BeOsSi in I4mm by SG4 -> effective mass of electrons 0.51 mₑ
Rb2AuCuTe2, (100) film, about 8 Å thick (on the ordered crystal's own axes), with Cs for the outermost Rb by HSE06 hybrid DFT -> calculated E_gap 2.1 eV